DFT results

| Compound | System | Functional | Remark | Result |
|---|---|---|---|---|
| Al-terminated θ-CuAl2(110) with one adsorbed Si atom per cell | cut with its top layer 1.35 Å above the next (Al) layer, termination variant 1, 163 Å² surface cell | PBEsol + Boltzmann transport | the same calculation in r2SCAN missed its lab check on pure metals | 1 − p, with p the Fuchs specularity parameter (0 for specular reflection) 0.553; (ρ_film − ρ_0)·t/2 for a thick film with two identical surfaces, averaged over current directions 6.91 μΩ cm nm; one surface's contribution to (ρ − ρ_0)d in a thick film with current along [001] 6.47 μΩ cm nm; one surface's contribution to (ρ − ρ_0)d in a thick film with current along [1-10] 7.34 μΩ cm nm; cross section for diffuse scattering per defect 28.8 Å²; increase in ρt over the clean surface, normalized to 1 defect per nm² 3.59 μΩ cm nm |
| Si-terminated fluorite NiSi2(111) with 4.0 Cl atoms per nm², deposited at random and annealed | mean of 2 samples, cut with its top layer 0.78 Å above the next (Ni) layer, 151 Å² surface cell | LAK + Boltzmann transport | the same calculation in r2SCAN missed its lab check on pure metals; the samples are probably one ordered structure | 1 − p, with p the Fuchs specularity parameter (0 for specular reflection) 0.608; (ρ − ρ_bulk)·d per surface of a thick film 19.05 μΩ cm nm |
| Mo-terminated A15 Mo3Si(111) with a flat, clean surface | smallest surface unit cell | PBEsol + Boltzmann transport | the same calculation in r2SCAN missed its lab check on pure metals | 1 − p, with p the Fuchs specularity parameter (0 for specular reflection) 1.119; (ρ − ρ_bulk)·d per surface of a thick film 19.05 μΩ cm nm; unrelaxed 1 − p, with p the Fuchs specularity parameter (0 for specular reflection) 1.142; Δρ·d per surface, thick-film limit, p = 0 17.03 μΩ cm nm |
| MnP-type PtSi(010) capped with a thin melt-quenched TiN layer | overlayer of 43 atoms/nm², configurational average (n = 2), 134 Å² surface supercell | LAK + Boltzmann transport | the same calculation in r2SCAN missed its lab check on pure metals; a learned potential made the layer; so thin a layer can crystallize, which makes the result depend on the cell | 1 − p, with p the Fuchs specularity parameter (0 for specular reflection) 0.794; (ρ_film − ρ_0)·t/2 for a thick film with two identical surfaces, averaged over current directions 22.74 μΩ cm nm; one surface's contribution to (ρ − ρ_0)d in a thick film with current along [100] 22.86 μΩ cm nm; one surface's contribution to (ρ − ρ_0)d in a thick film with current along [001] 22.62 μΩ cm nm |
| hexagonal close-packed Ru(10-10) with randomly deposited, annealed N at an areal density of 7.6 atoms/nm² | mean of 2 samples, cut with its top layer 0.78 Å above the next, 92 Å² surface cell | r2SCAN + Boltzmann transport | this method missed its lab check | 1 − p, with p the Fuchs specularity parameter (0 for specular reflection) 0.741; (ρ_film − ρ_0)·t/2 for a thick film with two identical surfaces, averaged over current directions 5.01 μΩ cm nm; one surface's contribution to (ρ − ρ_0)d in a thick film with current along [1-210] 6.59 μΩ cm nm; one surface's contribution to (ρ − ρ_0)d in a thick film with current along [0001] 3.44 μΩ cm nm |
| Al-terminated θ-CuAl2(110) under a thin melt-quenched SiOCH layer | layer of 53 atoms per nm², mean of 2 samples, cut with its top layer 1.35 Å above the next (Al) layer, termination variant 1, 163 Å² surface cell | PBEsol + Boltzmann transport | the same calculation in r2SCAN missed its lab check on pure metals; a learned potential made the layer | 1 − p, with p the Fuchs specularity parameter (0 for specular reflection) 0.633; (ρ_film − ρ_0)·t/2 for a thick film with two identical surfaces, averaged over current directions 7.90 μΩ cm nm; one surface's contribution to (ρ − ρ_0)d in a thick film with current along [001] 7.07 μΩ cm nm; one surface's contribution to (ρ − ρ_0)d in a thick film with current along [1-10] 8.73 μΩ cm nm |
| Si-terminated MnP-type NiSi(001) under a thin melt-quenched TiN layer | overlayer of 45 atoms/nm², averaged over 2 samples, substrate cut with its top layer 0.59 Å above the next (Ni) layer, surface cell area 103 Å² | r2SCAN + Boltzmann transport | this method missed its lab check on pure metals; a learned potential made the layer; the bare face reconstructs in this cell; so thin a layer can crystallize, which makes the result depend on the cell | 1 − p, with p the Fuchs specularity parameter (0 for specular reflection) 0.675; (ρ_film − ρ_0)·t/2 for a thick film with two identical surfaces, averaged over current directions 11.94 μΩ cm nm; one surface's contribution to (ρ − ρ_0)d in a thick film with current along [010] 16.33 μΩ cm nm; one surface's contribution to (ρ − ρ_0)d in a thick film with current along [100] 7.58 μΩ cm nm |
| RuAl(110) in the CsCl structure with 8.0 × 10^14 N atoms/cm², deposited at random and then annealed | averaged over 2 independent structures, in-plane cell area 101 Å² | r2SCAN + Boltzmann transport | this method missed its lab check on pure metals | 1 − p, with p the Fuchs specularity parameter (0 for specular reflection) 0.747; (ρ_film − ρ_0)·t/2 for a thick film with two identical surfaces, averaged over current directions 8.15 μΩ cm nm; one surface's contribution to (ρ − ρ_0)d in a thick film with current along [001] 4.34 μΩ cm nm; one surface's contribution to (ρ − ρ_0)d in a thick film with current along [1-10] 11.95 μΩ cm nm |